Computed values

SrCu2SiS4 in I-42m
functional: r²SCAN
mean atomic volume: 19.7 A^3/atom

ordered Rb0.5Li0.5O in C2/m
functional: r²SCAN
net magnetic moment μ: 0.00 μB per atom

CdBeS2 in Pna21
functional: r2SCAN+rVV10
shear modulus of elasticity: 34 GPa
modulus of elasticity in tension: 89 GPa

NaBiTeS in F-43m, neutral V_{Te}, Te-rich limit
functional: r2SCAN+rVV10
formation enthalpy: 1.99 eV

BaCa6Bi2SiO6 in Cmcm
functional: r²SCAN
net magnetic moment μ: 0.00 μB per atom

scandium platinum germanide ScPt5Ge in P4/mmm
functional: r2SCAN with the RPA's correction
average E_f of a set of vacancies after RPA correction: 1.78 eV

tetraarsenic trisulfide in R3m
functional: r2SCAN+rVV10
density: 3.63 g/cm³
signed distance to the hull of all other phases (positive above): 15 meV atom⁻¹
cohesive energy per atom: 3.19 eV atom⁻¹
observed: As4S3 (dimorphite (II), Pnma): density = 3.58 g/cm³ (natural mineral)

Ba2La2Cu5Au in P-3m1, compare: mixture
functional: RPBE
RPBE equilibrium volume: 28.77 A^3/atom
RPBE formation energy: -0.287 eV atom⁻¹

Na7O2(PO4) in P213
functional: GGA-PBEsol
density: 2.55 g/cm³

Zr-Ni-In compound ZrNi4In in F-43m, C_{i}
functional: r²SCAN
binding energy of a single interstitial C atom: -2.06 eV
lattice volume expansion due to a single carbon interstitial: 9.4 Å^3
change in total cell magnetisation on addition of one carbon atom: 1.41 μ_B

hafnium zirconium sulfide HfZr2S in P4_2/n, (111) surface
functional: r²SCAN
surface energy: 1.52 J/m2

YThBeAl2Si3 in P6_3mc
functional: r²SCAN
shear modulus of elasticity: 62 GPa
modulus of elasticity in tension: 152 GPa

bismuth iron chloride BiFeCl4 in P4/nnc, neutral V_{Bi}
functional: r²SCAN
vacancy-induced change in total magnetic moment: 0.00 μ_B

zinc gold fluoride ZnAuF7 in Pmma
functional: r2SCAN+rVV10
net magnetic moment μ: 0.00 μB per atom

sodium niobium oxide in R3c
functional: r²SCAN
net magnetic moment μ: 0.00 μB per atom

Na-Li compound Na14Li in P4_2/mnm
functional: r²SCAN
shear modulus of elasticity: 3 GPa
modulus of elasticity in tension: 8 GPa

calcium ruthenium oxide Ca4Ru6O19 in I23, neutral V_{O}
functional: r²SCAN
vacancy-induced change in total magnetic moment: 1.99 μ_B

magnesium scandium indium sulfide MgScInS4 in P2/c, (11-2) surface
functional: r2SCAN+rVV10
surface energy: 0.77 J/m2

cesium sodium lead bromide Cs6NaPb5Br18 in P-1
functional: r2SCAN+rVV10
net magnetic moment μ: 0.00 μB per atom

ordered Sr0.5Ca0.5O in P4/mmm
functional: r²SCAN
mean atomic volume: 15.6 A^3/atom

Sc-Cu-Au compound Sc3Cu4Au in P4/mmm, (110) surface
functional: r²SCAN
work function φ: 3.88 eV

cesium indium antimonide CsIn2Sb3 in Pm
functional: r2SCAN+rVV10
mean atomic volume: 39.3 A^3/atom

magnesium zirconium nitride MgZrN2 in I4_1/amd
functional: r²SCAN
shear modulus of elasticity: 143 GPa
modulus of elasticity in tension: 345 GPa

Cu-Zn-Ga compound Cu11ZnGa4 in Cm
functional: RPBE
remark: relaxed again to a volume 8% larger than its try's
hydrogen adsorption energy calculated with the RPBE functional: -0.06 eV
CH3 adsorption energy (RPBE): 0.98 eV
relative adsorption energy E_ad(H) − E_ad(CH3) at the RPBE level: -1.04 eV

Ba3Sb2O8 in R-3m
functional: r²SCAN
incompressibility: 73 GPa

iron cobalt germanide Fe5Co4Ge in Cmmm, dilute Cu solute
functional: r²SCAN
solution energy of Cu: 0.71 eV
heat of solution of copper at its solubility limit: 0.71 eV
Cu-induced volume change per dopant atom: 1.6 Å^3
enthalpy of solution at saturation relative to that from the pure element: 0.00 eV

Zr-Fe-Ni compound Zr2Fe3Ni in P1, (01-1) surface
functional: r²SCAN
surface energy: 2.27 J/m2

Al3VO6 in R-3, (0001) surface
functional: r2SCAN+U
surface energy: 1.51 J/m2

ordered In0.5Ga0.5P in P-42c
functional: HSE06 with spin-orbit coupling
HSE06+SOC band gap: 1.84 eV
spin-orbit split-off energy Δ_SO (HSE06): 0.115 eV
spin splitting at the top of the valence band with the HSE06 hybrid functional: 0.000 meV
linear spin-splitting coefficient at the valence band maximum (HSE06): 0.00 eV Å
Rashba contribution to the spin texture at the valence band edge (HSE06): 0.00 %
conduction-band-edge spin splitting calculated with HSE06: 0.000 meV
observed: In0.5Ga0.5P (alloy, F-43m): band gap = 1.9 eV (298 K, direct, random alloy (disordered Ga/In))

Mo3Se2S20 in P1
functional: r2SCAN+rVV10
density: 2.89 g/cm³
signed distance to the hull of all other phases (positive above): 31 meV atom⁻¹
cohesive energy per atom: 3.72 eV atom⁻¹

strontium tantalum nitride SrTaN2 in P4/nmm
functional: r²SCAN
net magnetic moment μ: 0.00 μB per atom

ZrZnGe in Pnma, (102) surface
functional: r²SCAN
work function φ: 4.51 eV